1. hexagonal Ba3GdRu2O9 (space group P63/mmc, No. 194): r2SCAN largest magnetic moment from the spin density integrated over an atomic sphere 6.81 Bohr magnetons, energy of the most stable non-altermagnetic spin configuration with respect to the most stable altermagnetic one -3.5 meV per magnetic atom
2. VRh (space group Cmmm): r2SCAN largest magnetic moment from the spin density integrated over an atomic sphere 0.81 Bohr magnetons
3. monoclinic Mn2Pd2PtAu2 (space group C2/m, No. 12): r2SCAN largest magnetic moment from the spin density integrated over an atomic sphere 4.15 Bohr magnetons
4. tetragonal NbFeNiGa (space group I-4m2, No. 119): r2SCAN largest magnetic moment from the spin density integrated over an atomic sphere 2.02 Bohr magnetons
5. tetragonal MnIrPtAl (space group I-4m2, No. 119): r2SCAN largest magnetic moment from the spin density integrated over an atomic sphere 3.86 Bohr magnetons
6. tetragonal Mg14ZnVO16 (space group P4/mmm, No. 123): r²SCAN+U largest magnetic moment from the spin density integrated over an atomic sphere 2.19 Bohr magnetons
7. Mg3Cr4(PO4)6 (space group P-1): r²SCAN+U largest magnetic moment from the spin density integrated over an atomic sphere 2.37 Bohr magnetons
8. monoclinic CoCrTe4 (space group P2/m, No. 10): r²SCAN+rVV10 largest magnetic moment from the spin density integrated over an atomic sphere 2.98 Bohr magnetons